Simulation summary

According to DFT (r2SCAN), the (001) surface of Cu<sub>7</sub>V<sub>10</sub>Mg (Amm2) has a surface energy of 1.23 J/m2.
According to r2SCAN+rVV10, the (012) surface of Pr4O3I4 (Pmm2) (remark: perhaps lowered by a distortion) has a surface energy of 0.55 J/m2.
At the DFT (r2SCAN) level, the (01-14) surface of Zr<sub>5</sub>Pt<sub>2</sub>N<sub>4</sub> (P-3m1) shows a surface energy of 1.40 J/m2.
At the DFT (r2SCAN) level, the (001) surface of GdAl23Si6O48 (Pm) shows a surface energy of 0.85 J/m2.